Simulation summary

HSE03 gives CuPdNi2Ge2 [P4mm] a theoretical energy band gap of 0.00 eV.
MS0 predicts that SrCaHf2O6 [Imm2] has a theoretical energy band gap of 4.61 eV.
PBEsol predicts that YLaAl2Si2 [P-3m1] (with the lattice vectors of CaLaAl2Si2) has a theoretical energy band gap of 0.00 eV.
PBEsol gives Cs2KRbAu4Se4 [Imm2] (-2% uniaxial strain parallel to [100]) a theoretical energy band gap of 1.55 eV.
evGW@r²SCAN predicts that KHgBiF6 [P-6] has a theoretical energy band gap of 6.67 eV.
r²SCANh gives Ba3BeN2O [P4/mmm] a theoretical energy band gap of 1.36 eV.
DD-r²SCANH gives Rb2NaAsBr2Cl4 [I4/mmm] (with the lattice vectors of Cs2NaAsBr2Cl4) a theoretical energy band gap of 4.87 eV.
evGW0@r²SCAN gives Ga3PAsSb [Cm] (with the lattice vectors of Al3PAsSb) a theoretical energy band gap of 1.34 eV.